{"compound": "amorphous HfO2 surface at a coverage of 6.7 F atoms per nm²", "system": "O atom (bonded to C, and to Hf of the surface) of intact adsorbed acetic acid, adsorption density 0.84 nm⁻²", "method": "HSE06 ΔSCF on r²SCAN+rVV10 geometries", "remark": "its lab check passed, but had no case like this; one small patch, and a learned potential made the glass; the surface is metastable, as it has a lower form; at best metastable, as a reacted form is lower; a bond of the surface opens", "EB(O 1s) (adsorbate-free surface E_vac = 0, calibrated to one experimental line) [eV]": 538.79, "binding energy offset of the oxygen 1s photoemission peak from the substrate's own peak [eV]": 3.17}